| compound | symmetry | theory | remark | result |
|---|---|---|---|---|
| cubic SrAuAl | P2_13 | anisotropic Eliashberg theory in PBEsol | - | superconducting transition temperature from anisotropic Eliashberg theory 0.0 K |
| L12 La3In | Pm-3m | r2SCAN+rVV10 | the magnetic order is undecided | net magnetic moment μ 0.17 Bohr magnetons per atom |
| orthorhombic TiP2Se2S4 | Fdd2 | r2SCAN+rVV10 | - | volume 25.8 A^3/atom |
| rhombohedral K2MgTa2O7 | R-3m | r2SCAN | - | volume 19.4 A^3/atom |